Simulation summary

## Sc2Ni2Rh4C (space group I4/mmm)
DFT-r2SCAN results
volume-normalised absorption cross-section of a small spherical particle in water over 400–700 nm: 12 μm²/μm³
volume-normalised absorption cross-section of a small spherical particle in water over 700–1350 nm: 3.9 μm²/μm³

## Y3Ni2Ga7 (space group Cmmm)
DFT-r2SCAN results
volume-normalised absorption cross-section of a small spherical particle in water over 400–700 nm: 19 μm²/μm³
volume-normalised absorption cross-section of a small spherical particle in water over 700–1350 nm: 4.4 μm²/μm³

## Sc6MgNi5 (space group Cmmm)
DFT-r2SCAN results
volume-normalised absorption cross-section of a small spherical particle in water over 400–700 nm: 18 μm²/μm³
volume-normalised absorption cross-section of a small spherical particle in water over 700–1350 nm: 10 μm²/μm³

## Ir2AgSn4 (space group R-3m)
DFT-r2SCAN results
volume-normalised absorption cross-section of a small spherical particle in water over 400–700 nm: 17 μm²/μm³
volume-normalised absorption cross-section of a small spherical particle in water over 700–1350 nm: 5.4 μm²/μm³

## AgMnS2 (space group P6_3/mmc)
DFT-r2SCAN results
volume-normalised absorption cross-section of a small spherical particle in water over 400–700 nm: 14 μm²/μm³
volume-normalised absorption cross-section of a small spherical particle in water over 700–1350 nm: 9.8 μm²/μm³

## CuAgGa2 (space group R3m)
DFT-r2SCAN results
volume-normalised absorption cross-section of a small spherical particle in water over 400–700 nm: 9.6 μm²/μm³
volume-normalised absorption cross-section of a small spherical particle in water over 700–1350 nm: 2.3 μm²/μm³

## V3Co5 (space group Cmmm)
DFT-r2SCAN results
volume-normalised absorption cross-section of a small spherical particle in water over 400–700 nm: 6.9 μm²/μm³
volume-normalised absorption cross-section of a small spherical particle in water over 700–1350 nm: 2.7 μm²/μm³

## Zr3Ti3CoAs2 (space group P-62m)
DFT-r2SCAN results
volume-normalised absorption cross-section of a small spherical particle in water over 400–700 nm: 13 μm²/μm³
volume-normalised absorption cross-section of a small spherical particle in water over 700–1350 nm: 4.7 μm²/μm³

## Co4RhIr (space group F-43m)
DFT-r2SCAN results
volume-normalised absorption cross-section of a small spherical particle in water over 400–700 nm: 14 μm²/μm³
volume-normalised absorption cross-section of a small spherical particle in water over 700–1350 nm: 3.6 μm²/μm³

## LaCuZn (space group Pmma)
DFT-r2SCAN results
volume-normalised absorption cross-section of a small spherical particle in water over 400–700 nm: 28 μm²/μm³
volume-normalised absorption cross-section of a small spherical particle in water over 700–1350 nm: 3.5 μm²/μm³

## Mo2Ni3Pt4 (space group C2/m)
DFT-r2SCAN results
volume-normalised absorption cross-section of a small spherical particle in water over 400–700 nm: 6.8 μm²/μm³
volume-normalised absorption cross-section of a small spherical particle in water over 700–1350 nm: 2.5 μm²/μm³

## Sc5SbTe4 (space group Immm)
r2SCAN+rVV10 results
volume-normalised absorption cross-section of a small spherical particle in water over 400–700 nm: 15 μm²/μm³
volume-normalised absorption cross-section of a small spherical particle in water over 700–1350 nm: 19 μm²/μm³

## Zr4AlC2P (space group P-6m2)
DFT-r2SCAN results
volume-normalised absorption cross-section of a small spherical particle in water over 400–700 nm: 13 μm²/μm³
volume-normalised absorption cross-section of a small spherical particle in water over 700–1350 nm: 5.9 μm²/μm³

## Y2Ni4SbAs3 (space group P-4m2)
DFT-r2SCAN results
volume-normalised absorption cross-section of a small spherical particle in water over 400–700 nm: 17 μm²/μm³
volume-normalised absorption cross-section of a small spherical particle in water over 700–1350 nm: 7.4 μm²/μm³

## Y3Ag2Ge4 (space group C2/m)
DFT-r2SCAN results
volume-normalised absorption cross-section of a small spherical particle in water over 400–700 nm: 14 μm²/μm³
volume-normalised absorption cross-section of a small spherical particle in water over 700–1350 nm: 5.4 μm²/μm³

## TaCu5Au4 (space group P4/mmm)
DFT-r2SCAN results
volume-normalised absorption cross-section of a small spherical particle in water over 400–700 nm: 19 μm²/μm³
volume-normalised absorption cross-section of a small spherical particle in water over 700–1350 nm: 4.3 μm²/μm³

## Sc2CoAu (space group P4/mmm)
DFT-r2SCAN results
volume-normalised absorption cross-section of a small spherical particle in water over 400–700 nm: 17 μm²/μm³
volume-normalised absorption cross-section of a small spherical particle in water over 700–1350 nm: 9.8 μm²/μm³

## ScRu4Ge3 (space group I4/mmm)
DFT-r2SCAN results
volume-normalised absorption cross-section of a small spherical particle in water over 400–700 nm: 8.9 μm²/μm³
volume-normalised absorption cross-section of a small spherical particle in water over 700–1350 nm: 5.6 μm²/μm³

## Co6Ge2P (space group P-62m)
DFT-r2SCAN results
volume-normalised absorption cross-section of a small spherical particle in water over 400–700 nm: 14 μm²/μm³
volume-normalised absorption cross-section of a small spherical particle in water over 700–1350 nm: 3.5 μm²/μm³

## PdInGa2 (space group Cmcm)
DFT-r2SCAN results
volume-normalised absorption cross-section of a small spherical particle in water over 400–700 nm: 9.2 μm²/μm³
volume-normalised absorption cross-section of a small spherical particle in water over 700–1350 nm: 2.8 μm²/μm³

## Ag2Ga2Sn (space group P4/mbm)
DFT-r2SCAN results
volume-normalised absorption cross-section of a small spherical particle in water over 400–700 nm: 6.3 μm²/μm³
volume-normalised absorption cross-section of a small spherical particle in water over 700–1350 nm: 1.2 μm²/μm³

## Ba3(CN2)2 (space group Immm)
DFT-r2SCAN results
volume-normalised absorption cross-section of a small spherical particle in water over 400–700 nm: 27 μm²/μm³
volume-normalised absorption cross-section of a small spherical particle in water over 700–1350 nm: 19 μm²/μm³

## SrNiGeSi2 (space group I4mm)
DFT-r2SCAN results
volume-normalised absorption cross-section of a small spherical particle in water over 400–700 nm: 13 μm²/μm³
volume-normalised absorption cross-section of a small spherical particle in water over 700–1350 nm: 5.7 μm²/μm³

## In3Ga12Sn (space group P4/mmm)
DFT-r2SCAN results
volume-normalised absorption cross-section of a small spherical particle in water over 400–700 nm: 3.2 μm²/μm³
volume-normalised absorption cross-section of a small spherical particle in water over 700–1350 nm: 0.95 μm²/μm³